TPSSh predicts that BiZnK2Cs2Sb in No. 160 has a ΔH_mix relative to Cs2K2ZnSb2 (R-3m) and Cs2K2ZnBi2 (R-3m) of 0.823 meV/atom. DFT-HSE06 gives indium-site cadmium (Cd_In) in Sn3In in No. 139 (1 in every 9 substituted) an energy of substitution of 0.13 eV. rev-vdW-DF2 gives silicon-site germanium (Ge_Si) (9-fold site) in Pd6LaSi4 in No. 187 (1 in every 12 substituted) a density of states N(E) averaged over approximately E_F ± 0.4 eV of 0.448 states/eV per atom. DFT-r2SCAN predicts that copper-site phosphorus (P_Cu) in stannite-type SnCdCu2Se4 (1 in every 10 substituted) has a cell length a of 5.864 Å, a cell parameter along the c axis of 11.59 Å, a mean dopant–neighbour distance over the 4 closest atoms of 2.617 Å and a volume change per atom of 1.359 %. optB88-vdW gives CuRhCa3 (001) in No. 59 (19.4 Å slab) (remark: doubtful: it includes the strain energy of another functional's geometry) a surface energy γ of 0.71 J/m^2. DFT-HSE06 predicts that Ti6ZrHfGe4 in No. 38 has a mean atomic volume of 17.0 A^3/atom. DFT-HSE06 predicts that Cu5Sn in R32 has a density of states N(E) averaged over approximately E_F ± 0.4 eV of 0.227 states/eV per atom. DFT (LDA) predicts that silicon-site lead (Pb_Si) in ScBaSi in No. 129 (1 in every 8 substituted) (remark: doubtful: it includes the strain energy of another functional's geometry) has an energy of substitution of 0.27 eV. DFT-r2SCAN predicts that a neutral Cu vacancy (next to 3 Sb) in Ca2Cu2AsSb in P-6m2 (24-atom cell, from the pure elements) has a formation enthalpy of -0.03 eV. HISS predicts that Pb2AlTi5 (101) in No. 140 (6.9 Å slab) has a density of states N(E) averaged over approximately E_F ± 0.2 eV of 0.443 states/eV per atom. DFT-PBEsol predicts that Cd2Si in No. 225 has a density of states N(E) averaged over approximately E_F ± 0.4 eV of 0.252 states/eV per atom. DFT-PBEsol gives the (110) surface of MnCoCdSi in P4mm (3.9 Å film) a net spin moment of 0.95 μB per atom. DFT-HSE06 predicts that InIr2Hf (100) in No. 139 (4.3 Å slab) has a work function Φ of 4.25 eV. TM predicts that Al8Ir2W (001) in No. 71 (16.5 Å slab) has a work function Φ of 4.76 eV. DFT-r2SCAN gives Pt4Sr2Si3 (100) in No. 119 (6.2 Å slab) a density of states N(E) averaged over approximately E_F ± 0.2 eV of 0.587 states/eV per atom. DFT-PBEsol predicts that Zr2La2O5Te2 (101) in No. 139 (12.2 Å slab) has a CBM depth below vacuum of 2.28 eV. DFT-PBEsol predicts that VMoW2O8 in No. 35 has a softest optical mode frequency at q = 0 (negative if unstable) of 133.3 1/cm. DFT-HSE06 gives oxygen-site nitrogen (N_O) in UCs2O2Cl4 in No. 12 (N doping level: 25%) (remark: doubtful) a theoretical widest gap in the density of states around E_F of 2.003 eV. PET-OMat-S+D3(BJ) (machine-learned potential) predicts that Sn2ZrS5Se in No. 8 has a mean atomic volume of 23.1 A^3/atom. DFT-r2SCAN predicts that the (001) surface of MgSi2O5 in Cmcm (14.4 Å film) has a valence band maximum below the vacuum level of 7.60 eV. DFT-HSE06 gives Sr2ZnPBi (100) in No. 36 (8.8 Å slab) a CBM depth below vacuum of 2.69 eV. DFT-PBEsol gives Pt substituting for Ir in MgYIr4 in F-43m (3.12% Pt) a density of states N(E) averaged over approximately E_F ± 0.4 eV of 0.809 states/eV per atom. PBEsol+DMFT predicts that TaV2N in C2/m has a largest long-lived d-shell local moment in the paramagnetic state of 0.168 μ_B, a maximum equal-time d-shell moment of 1.807 μ_B and a mass enhancement m*/m of 1.247. DFT-r2SCAN gives Lu5Tl3 in P63/mcm a cell length a of 8.773 Å and a cell parameter along the c axis of 6.441 Å. DFT-r2SCAN gives a neutral missing germanium atom (v_Ge) in MnLaGe in No. 129 (supercell size: 24 atoms) (remark: doubtful: it relaxed to a cell whose proportions differ from the given one's by over 8%) a density of states N(E) averaged over approximately E_F ± 0.4 eV of 0.651 states/eV per atom, a DOS spin polarization near E_F of -45.77 %, a total magnetic moment per cell of 29.91 μ_B and a maximum spin magnetic moment on a single atom of 4.099 μ_B. DFT-PBEsol gives InGaAl4As6 in Cm a harmonic average of the effective mass of holes over crystal directions of 0.167 m_0. DFT (LDA) gives a neutral strontium self-interstitial (Sr_i) in Ga4SrO7 in No. 31 (48-atom host supercell, chemical potentials taken from the elemental phases) (remark: doubtful: it includes the strain energy of another functional's geometry) a formation enthalpy of -1.52 eV. OFR2 gives iron-site nickel (Ni_Fe) in Sn3FeLa in No. 107 (1 in every 5 substituted) (remark: doubtful: it includes the strain energy of another functional's geometry) an energy of substitution of -0.95 eV. PET-MAD-S 1.6 (machine-learned potential) predicts that Hf6Ni2CO in C2/m has an isotropic shear modulus μ (Hill approximation) of 81.25 GPa, a Hill-averaged Young's modulus of 207.1 GPa, a maximum zone-centre phonon frequency ω_max of the modelled cell of 571.5 1/cm, a ΔH_mix relative to Hf3NiC (Cmcm) and Hf3NiO (Cmcm) of -11.71 meV/atom, a ν_H of 0.275 and an aggregate compressional wave velocity V_P of 4.508 km s⁻¹. DFT (LDA) predicts that Ga2S5 in No. 12 has an enthalpy of formation of -0.48 eV per atom. vdW-DF-cx predicts that the (10-11) surface of W6Ag in R-3 (7.8 Å film) (remark: doubtful: it includes the strain energy of another functional's geometry) has a surface energy γ of 3.61 J/m^2. TASK gives silicon-site cadmium (Cd_Si) (site 2 of 2) in orthorhombic FeSi2 (Cd doping level: 6.25%) a total magnetic moment per cell of 1.953 μ_B and a maximum spin magnetic moment on a single atom of 1.699 μ_B.